formula, case, method, remark, result
"TaCl5 on Cl-terminated Si0.5Ge0.5(100)-(2×1), with one Cl per dimer atom", "coverage 0.82 per nm², intact", rev-vdW-DF2//r2SCAN+rVV10, not checked against measurements; one random arrangement of the alloy, adsorption energy (negative if bound) -0.38 eV
non-crystalline Al2O3 with 7.2 surface OH groups per square nanometer, "Mo(CO)6 adsorbed on a full inhibitor layer of 1,2,4-triazole (bound by triazole + OH* → C2H2N3* + H2O; 2.7 per nm²), 1.11 nm² cell, gas at 10 Pa", transition-state theory on HSE06-D3(BJ)//r2SCAN+rVV10, not checked against measurements; one patch of a glass that a learned potential made; the slab has a lower form; with estimated vibrations, "log10(equilibrium coverage) of the molecularly adsorbed species at 250 °C, as a fraction of sites and with reactions neglected -5.1"